Calculated properties

According to PBEsol, Si_{i} in AlSb in #216 (net charge +2 e) has a Si self-force constant (same in all directions) of 2.8 eV/Å². According to harmonic transition-state theory on r2SCAN+rVV10//rev-vdW-DF2, the reaction Al(MeCp)(CH3)2* → Al(CH3)2* + (MeCp)* on Al-terminated D023-ZrAl3(110) (remark: the same calculation in rev-vdW-DF2 missed its lab check on barriers; no saddle, as the path falls straight to the products) has a log10 k_fwd (s⁻¹) at 200 °C of 11.1, a log10 k_fwd (s⁻¹) at 300 °C of 11.3, a log10 k_fwd (s⁻¹) at 400 °C of 11.5, a log10(k_rev/s⁻¹) at 300 °C, per site at unit coverages of 8.1 and a log10 of the probability of reaction per surface impingement from the gas at 300 °C of 0.0. According to r2SCAN + T-matrix and Boltzmann transport, Ca_{C} in C in #227 (neutral, defect concentration 1 × 10²⁰ cm⁻³) (remark: this method missed its lab check; rough, as its electronic state depends on the k-points; sensitive to a small gap between the defect's levels) has a drop in κ_lat at T = 300 K of 79 % and a Δ(1/κ) at 300 K of 1.6 m K/kW. According to PBEsol, the band of the wag of NH2 bonded to Hf and Si (mixed with the twist of NH2 bonded to Hf and Si; the highest in wavenumber of 4 such; one mode per cell) at the reacting site after the step N-H* + HfI4 → N-HfI3* + HI on β-Si3N4(0001) (NH2: 6.0 nm⁻², NH: 6.0 nm⁻²) (1.5 nm² surface cell) (remark: not checked against measurements; the product may have lower forms; rough, from few k-points) has a total in-plane IR intensity per cell (both components added) of 310 km/mol.